crystal & symmetry & case & functional & remark & result \\
\hline
tetragonal Nb1 Pt6 Zn1 & P4/mmm & - & r²SCAN & - & density of electronic states g(E) within roughly 0.4 eV on either side of the Fermi level 0.475 states/eV per atom \\
TaPt3Se8 & C2/m & -0.8% uniaxial strain along [001] & r²SCAN & - & density of electronic states g(E) within roughly 0.4 eV on either side of the Fermi level 0.258 states/eV per atom \\
TaMoRu2Ni2Si6 & Cm & - & r²SCAN & - & density of electronic states g(E) within roughly 0.4 eV on either side of the Fermi level 0.384 states/eV per atom \\
orthorhombic Ir3 Pd3 Sc1 Y5 & Imm2 & - & GGA-PBEsol & - & density of electronic states g(E) within roughly 0.4 eV on either side of the Fermi level 0.504 states/eV per atom; isotropic shear modulus μ (Hill approximation) 40.74 GPa; Hill-averaged Young's modulus 110.3 GPa; VRH Poisson's ratio 0.353; v$_{L}$ (polycrystal) 4.269 km/s; transverse elastic wave velocity in the polycrystal 2.033 km/s \\
trigonal Nb1 Pt4 S6 Se4 & P3m1 & - & HSE & - & density of electronic states g(E) within roughly 0.4 eV on either side of the Fermi level 0.128 states/eV per atom \\
orthorhombic Co3 Pd1 Pt2 & Amm2 & opposite spins on successive (010) layers & HSE & - & density of electronic states g(E) within roughly 0.4 eV on either side of the Fermi level 0.380 states/eV per atom; largest on-site spin moment 2.437 Bohr magnetons \\
trigonal Ta2 Te8 V1 W1 & P3m1 & under biaxial strain of +1.6% in the (0001) plane, other dimensions fixed & r²SCAN+rVV10 & doubtful: the cells may be in different spin or electronic states, so their differences needn't come from the stated change & density of electronic states g(E) within roughly 0.4 eV on either side of the Fermi level 0.362 states/eV per atom; degree of spin polarisation around E$_{F}$ 11.16 %; strain-induced change in total energy 0.333 meV per atom \\
rhombohedral Ni6 Ti7 & R$\bar{3}$m & - & GGA-PBEsol & - & density of electronic states g(E) within roughly 0.4 eV on either side of the Fermi level 1.206 states/eV per atom; isotropic shear modulus μ (Hill approximation) 76.58 GPa; Hill-averaged Young's modulus 199.6 GPa; c$_{11}$ 309.3 GPa; c$_{12}$ 95.78 GPa; c$_{13}$ 116.5 GPa \\
trigonal Ni2 Pd7 Sb1 Sn2 & P$\bar{3}$m1 & - & r²SCAN & - & density of electronic states g(E) within roughly 0.4 eV on either side of the Fermi level 0.507 states/eV per atom \\
tetragonal Ge2 Mn1 & P4/mmm & FM & GGA-PBEsol & - & density of electronic states g(E) within roughly 0.4 eV on either side of the Fermi level 0.637 states/eV per atom; degree of spin polarisation around E$_{F}$ -36.01 %; largest on-site spin moment 0.680 Bohr magnetons \\
UB12 & Fm-3m & - & r²SCAN & - & density of electronic states g(E) within roughly 0.4 eV on either side of the Fermi level 0.267 states/eV per atom \\
tetragonal Ag2 Ga1 In1 Pt4 & P4/mmm & (001) in-plane biaxial strain of -1% & r²SCAN & - & density of electronic states g(E) within roughly 0.4 eV on either side of the Fermi level 0.272 states/eV per atom; strain-induced change in total energy 1.967 meV per atom; mean in-plane stress (negative in compression) -1.805 GPa \\